Computed values

[r2SCAN] W3B2(301) slab (P4/mbm): E_vac − E_F = 4.69 eV
[r2SCAN] LaB2C2 (P4/mbm), (101) surface: E_vac − E_F = 2.58 eV
[r2SCAN] Y2Tl3(310) slab (P4/m): E_vac − E_F = 3.46 eV
[r2SCAN+rVV10] Fe3Co7(101) slab (C2/m): E_vac − E_F = 4.95 eV